{"formula": "Ba2PbSn3O9", "sg": "P4/mmm", "case": "at 5 GPa", "xc": "DFT (PBE)", "electron effective mass [electron masses]": 0.21}
{"formula": "wurtzite SiGe", "sg": "P63mc", "case": "+3% biaxial strain in the (0001) plane", "xc": "SCAN", "remark": "doubtful: the gap is so narrow that the bands may be inverted", "electron effective mass [electron masses]": 0.13}
{"formula": "Y2SiGeO7", "sg": "Cm", "xc": "DFT (PBEsol)", "electron effective mass [electron masses]": 0.47}
{"formula": "ScBi3O6", "sg": "P-3m1", "xc": "DFT (PBE)", "electron effective mass [electron masses]": 0.57}
{"formula": "Ba3SiSe", "sg": "P3m1", "xc": "vdW-DF-cx", "remark": "doubtful", "electron effective mass [electron masses]": 0.46}
{"formula": "RbLi2Sb", "sg": "Fm-3m", "xc": "DFT (r2SCAN)", "electron effective mass [electron masses]": 0.44}
{"formula": "LiCaHSnO4", "sg": "P21", "xc": "DFT (PBEsol)", "electron effective mass [electron masses]": 0.44}
{"formula": "Sn3TeSSe4", "sg": "Cm", "xc": "DFT (r2SCAN)", "electron effective mass [electron masses]": 0.29}
{"formula": "Ca2TiSnO6", "sg": "P4/mmm", "xc": "DFT (PBE)", "remark": "doubtful", "electron effective mass [electron masses]": 0.68}
{"formula": "Cd5STe4", "sg": "R3m", "xc": "DFT (PBE)", "remark": "doubtful: the gap is so narrow that the bands may be inverted", "electron effective mass [electron masses]": 0.05}
{"formula": "ordered Ga0.8Al0.2P", "sg": "R3m", "case": "+2.25% shear strain between [11-20] and [1-100]", "xc": "LAK", "electron effective mass [electron masses]": 0.36}
{"formula": "Ba2CaSn3O9", "sg": "Cmmm", "xc": "DFT (PBEsol)", "electron effective mass [electron masses]": 0.18}
{"formula": "wurtzite cadmium telluride", "sg": "P63mc", "case": "-1% uniaxial strain along [1-100]", "xc": "DFT (PBEsol)", "electron effective mass [electron masses]": 0.06, "expt.": "unstrained CdTe (F-43m): electron mass = 0.095 m_e"}
{"formula": "Rb2AgYCl6", "sg": "Fm-3m", "xc": "DFT (r2SCAN)", "electron effective mass [electron masses]": 0.40}
{"formula": "CdAlS2Cl", "sg": "P2/m", "case": "on the lattice of CdScS2Cl", "xc": "DFT (r2SCAN)", "electron effective mass [electron masses]": 0.22}
{"formula": "ordered MgS0.75Te0.25", "sg": "Pm", "case": "+2.25% uniaxial strain along [010], other dimensions held", "xc": "DFT (PBEsol)", "electron effective mass [electron masses]": 0.23}
{"formula": "HfZr2SiO8", "sg": "I-4", "xc": "DFT (PBE)", "electron effective mass [electron masses]": 2.99}
{"formula": "Zn6SSe5", "sg": "R3", "xc": "DFT (PBEsol)", "electron effective mass [electron masses]": 0.11}
{"formula": "LaPbAlHfO6", "sg": "F-43m", "xc": "DFT (r2SCAN)", "remark": "doubtful", "electron effective mass [electron masses]": 0.85}
{"formula": "SnSb2O6", "sg": "R3", "case": "+1.5% uniaxial strain along [11-20]", "xc": "r2SCAN+rVV10", "electron effective mass [electron masses]": 1.18}
{"formula": "Ca2GaSbO6", "sg": "P4/mmm", "xc": "DFT (PBE)", "electron effective mass [electron masses]": 0.22}
{"formula": "ordered Mg0.4Zn0.6Se0.2Te0.8", "sg": "R3m", "xc": "vdW-DF-cx", "electron effective mass [electron masses]": 0.13}
{"formula": "baddeleyite-type hafnium oxide", "case": "+2.4% biaxial strain in the (001) plane, other dimensions held", "xc": "DFT (PBE)", "electron effective mass [electron masses]": 1.48}
{"formula": "Cs2Sn2Cl3Br3", "sg": "P-4m2", "xc": "DFT (PBEsol)", "electron effective mass [electron masses]": 0.09}
{"formula": "HfGeO4 (hafnium germanate)", "sg": "Cmmm", "xc": "DFT (PBE)", "electron effective mass [electron masses]": 0.32}
{"formula": "alpha-calcium fluoride", "case": "-0.5% biaxial strain in the (111) plane", "xc": "AM05", "electron effective mass [electron masses]": 0.56}
{"formula": "ordered AlP0.5As0.5", "sg": "Cm", "xc": "DFT (PBEsol)", "remark": "doubtful", "electron effective mass [electron masses]": 0.31}
{"formula": "GeSiN2O", "sg": "Cc", "case": "+1.5% biaxial strain in the (001) plane", "xc": "DFT (LDA)", "electron effective mass [electron masses]": 0.45}
{"formula": "spinel cadmium aluminate", "sg": "Fd-3m", "xc": "GLLB-SC", "electron effective mass [electron masses]": 0.37}
{"formula": "SnZn5S6", "sg": "P3m1", "xc": "LDA (VWN)", "electron effective mass [electron masses]": 0.88}
{"formula": "W2Mo2S5Se3", "sg": "Cm", "xc": "DFT (LDA)", "remark": "doubtful", "electron effective mass [electron masses]": 0.54}
{"formula": "ordered Mg0.75Cd0.25S", "sg": "P-43m", "case": "-1.5% biaxial strain in the (111) plane", "xc": "DFT (PBEsol)", "electron effective mass [electron masses]": 0.23}